Simulation summary

When Sc4Y4As4Bi3Sb (R3m) is calculated with r²SCAN, the energy relative to the composition-weighted average of ScYAsSb and ScYAsBi in their R3m forms is 0.860 meV/atom.